Simulation summary

compound & space group & method & remark & result \\
\hline
Zr6GaTe2 & P-62m & PET-OMat-S (machine-learned potential) & - & C44 53.53 GPa; frequency of the highest optical mode at Γ in the computed cell 266.6 1/cm; ν_VRH 0.311; isotropic aggregate VP 4.816 km s⁻¹; transverse sound velocity vt of the polycrystalline aggregate 2.523 km s⁻¹; Debye temperature from elastic wave velocities 300.0 K \\
rhombohedral BiSbSe3 & No. 160 & MACE-MPA-0+D3(BJ) (machine-learned potential) & - & C44 18.87 GPa; ν_VRH 0.302 \\
hexagonal Sr3AlN3 & No. 176 & PET-OMat-S (machine-learned potential) & - & C44 36.56 GPa; ν_VRH 0.250; isotropic aggregate VP 5.037 km s⁻¹; transverse sound velocity vt of the polycrystalline aggregate 2.908 km s⁻¹; Debye temperature from elastic wave velocities 356.6 K \\
hexagonal Y4Sb2S3 & No. 187 & PBEsol & doubtful: differences from other cells or methods may come from unequal k-meshes, smearings or other settings & C44 37.01 GPa; ν_VRH 0.304; isotropic aggregate VP 4.644 km s⁻¹; transverse sound velocity vt of the polycrystalline aggregate 2.465 km s⁻¹; Debye temperature from elastic wave velocities 275.0 K \\
hexagonal MgLu & No. 187 & PET-MAD-S 1.6 (machine-learned potential) & - & C44 17.88 GPa; ν_VRH 0.345; isotropic aggregate VP 3.079 km s⁻¹; transverse sound velocity vt of the polycrystalline aggregate 1.499 km s⁻¹; Debye temperature from elastic wave velocities 169.0 K \\
tetragonal CoAgAl2 & No. 123 & PET-OMat-S (machine-learned potential) & - & C44 61.65 GPa \\
rhombohedral MnBi2Se2Te2 & No. 166 & SevenNet-l3i5+D3(BJ) (machine-learned potential) & - & C44 24.62 GPa; ν_VRH 0.306 \\
NiCu2Al & F-43m & PBEsol & - & C44 125.2 GPa; ν_VRH 0.388 \\
B2NP & R3m & PBEsol & - & C44 179.0 GPa \\
trigonal NaCuCl2 & No. 156 & PBE & - & C44 0.49 GPa \\
rhombohedral Ge3C & No. 160 & PET-OMAD-S (machine-learned potential) & - & C44 33.31 GPa; ν_VRH 0.302; HV (empirical estimate) 6.592 GPa \\
tetragonal WGeSi & No. 107 & SevenNet-l3i5 (machine-learned potential) & - & C44 108.8 GPa \\